With rSCAN, we obtain for Mg2Sc2Ag3 (R-3m) (on the lattice of Mg2Sc2Pt3) an average DOS within approximately ±0.2 eV of the Fermi level of 0.495 states/eV per atom.
Calculations on ZrMo3Ga2C2 (P3m1, no. 156) with r²SCAN yield an average DOS within approximately ±0.2 eV of the Fermi level of 0.427 states/eV per atom.
With HSE, we obtain for η-AuSn4 (Ccce, no. 68) (uniaxial [100] strain of +1.5%) an average DOS within approximately ±0.2 eV of the Fermi level of 0.395 states/eV per atom and a σ_uniaxial (tensile > 0) of 0.976 GPa.
With LDA, we obtain for VNiC (P-62m, no. 189) (using the TiNiC cell parameters) an average DOS within approximately ±0.2 eV of the Fermi level of 0.976 states/eV per atom and a maximum local spin moment of 0.000 μB.
Calculations on ZrTiSe4 (P2/m) (-3% uniaxial strain along [010], other dimensions held) with mBEEF yield an average DOS within approximately ±0.2 eV of the Fermi level of 0.101 states/eV per atom.
With LDA, we obtain for NbZr2TiN2 (Amm2, no. 38) an average DOS within approximately ±0.2 eV of the Fermi level of 0.480 states/eV per atom.
With r²SCAN, we obtain for InAl2 (R-3m, no. 166) an average DOS within approximately ±0.2 eV of the Fermi level of 0.351 states/eV per atom, a Drude ħω_p (rms average over x, y and z) of 7.716 eV, an ωp (basal plane) of 6.965 eV, an unscreened plasma frequency along c of 9.033 eV, a mean ρ0 × λ over crystal directions of 10.89 10⁻¹⁶ Ω m² and a ρλ figure of merit for basal-plane transport of 13.31 10⁻¹⁶ Ω m².
With LDA, we obtain for TiNbCu4Al2 (Pmm2, no. 25) an average DOS within approximately ±0.2 eV of the Fermi level of 0.764 states/eV per atom.
With r²SCAN, we obtain for TaNb3Ni2 (Amm2, no. 38) an average DOS within approximately ±0.2 eV of the Fermi level of 0.795 states/eV per atom.
Calculations on Fe3Rh4Ge (P4/mmm, no. 123) (at p = 8 GPa) with vdW-DF2 yield an average DOS within approximately ±0.2 eV of the Fermi level of 0.854 states/eV per atom, a spin polarisation in the vicinity of the Fermi level of -65.81 % and a maximum local spin moment of 3.059 μB.
With r²SCAN, we obtain for TaNiAs (P63/mmc) an average DOS within approximately ±0.2 eV of the Fermi level of 0.406 states/eV per atom, a shear modulus (VRH average) of 72.57 GPa, a Hill-averaged Young's modulus of 194.9 GPa, an elastic stiffness constant C11 of 334.7 GPa, an elastic stiffness constant C12 of 211.7 GPa and an elastic stiffness constant C13 of 144.8 GPa.
With r²SCAN, we obtain for TiAs (P63/mmc, no. 194) (at p = 5 GPa) an average DOS within approximately ±0.2 eV of the Fermi level of 0.424 states/eV per atom.
With r2SCAN+SOC, we obtain for Nb2WC2 (R3m, no. 160) an average DOS within approximately ±0.2 eV of the Fermi level of 0.494 states/eV per atom, a Drude ħω_p (rms average over x, y and z) of 5.905 eV, an ωp (basal plane) of 5.502 eV, an unscreened plasma frequency along c of 6.639 eV, a mean ρ0 × λ over crystal directions of 8.568 10⁻¹⁶ Ω m² and a ρλ figure of merit for basal-plane transport of 9.488 10⁻¹⁶ Ω m².
Calculations on Ti3Co2Ag3 (P-62m, no. 189) (using the Ti3Co2Cu3 cell parameters) with GGA-PBEsol yield an average DOS within approximately ±0.2 eV of the Fermi level of 0.652 states/eV per atom.
With AM05, we obtain for WC-type RuB ((10-10)-plane biaxial strain: +1%) an average DOS within approximately ±0.2 eV of the Fermi level of 0.266 states/eV per atom, an average vF of 6.741 10⁵ m/s, a strain energy of 4.205 meV per atom and a mean in-plane stress (negative in compression) of 6.984 GPa.
With SCAN, we obtain for NbIr3 (Pm-3m) an average DOS within approximately ±0.2 eV of the Fermi level of 0.281 states/eV per atom and an average vF of 7.076 10⁵ m/s.
With LDA, we obtain for Al3Zr (P4/mmm, no. 123) an average DOS within approximately ±0.2 eV of the Fermi level of 0.655 states/eV per atom.
Calculations on BaCu2AlS4 (I-42m, no. 121) with HSE yield an average DOS within approximately ±0.2 eV of the Fermi level of 0.379 states/eV per atom.
With optB88-vdW, we obtain for InSn2Sb (R3m, no. 160) an average DOS within approximately ±0.2 eV of the Fermi level of 0.556 states/eV per atom and an average vF of 8.569 10⁵ m/s.
With GGA-PBEsol, we obtain for Zn2Ni3As (R-3m, no. 166) (remark: doubtful: the average over energy may be far from the value at the Fermi level itself, and can even change the other way) an average DOS within approximately ±0.2 eV of the Fermi level of 0.565 states/eV per atom.
Calculations on Zn4OTe3 (P-43m, no. 215) with optB88-vdW (remark: doubtful) yield an average DOS within approximately ±0.2 eV of the Fermi level of 0.300 states/eV per atom.
With GGA-PBEsol, we obtain for Ba3ZnO (Pm-3m) (on the lattice of Ca3ZnO) an average DOS within approximately ±0.2 eV of the Fermi level of 0.930 states/eV per atom.
Calculations on TaCoIrAl (Pmmm, no. 47) with GGA-PBEsol yield an average DOS within approximately ±0.2 eV of the Fermi level of 0.734 states/eV per atom, an average vF of 3.525 10⁵ m/s, a spin polarisation in the vicinity of the Fermi level of 22.37 % and a maximum local spin moment of 0.510 μB.
With SCAN, we obtain for Zr2W3N5 (P-6m2) an average DOS within approximately ±0.2 eV of the Fermi level of 0.255 states/eV per atom.